First-principles data

According to B2GP-PLYP-D3(BJ)//ωB97X-D3(BJ), the electron-attachment-induced fragmentation of vapor-phase WF3 into WF2⁻ and neutral F (remark: not checked against measurements; a ground state's spin is unsure) has a reaction threshold energy from thermochemistry at 0 K of 4.26 eV.
At the PBE0-D3(BJ)//ωB97X-D3(BJ) level, the gas-phase dissociative ionization e⁻ + TiF4(SMe2) → TiF3(SMe2)⁺ + F + 2 e⁻ (remark: not checked against measurements) shows a reaction threshold energy from thermochemistry at 0 K of 12.21 eV.